First-principles data

Bi4O4Cl3Br [Amm2], ε_biax = -1.5% in the (001) plane
functional: SevenNet-0+D3(BJ) (machine-learned potential)
E_strain: 3.499 meV atom⁻¹
average of the two in-plane principal stresses (tension taken as positive): -1.970 GPa

InAl2P3 [I-4m2]
functional: PET-MAD-S 1.6+D3(BJ) (machine-learned potential)
remark: without LO-TO splitting
highest-frequency Γ mode without LO–TO splitting: 439 cm-1

Cu2Ru2AsSb [P4mm]
functional: LDA
density of states N(E) averaged over approximately E_F ± 0.2 eV: 0.393 states/eV per atom

Ga6PAs5 [P3m1]
functional: r²SCAN+D3(BJ)
theoretical E_g (direct): 1.067 eV